r2SCAN meta-GGA gives PbSi7N10 (Pc) a G of 105 GPa and a Young's modulus (Y) of 261 GPa.
r2SCAN+rVV10 predicts that the rubidium magnesium tin telluride Rb2MgSnTe4 (I-42m) has a G of 13 GPa and a Young's modulus (Y) of 31 GPa.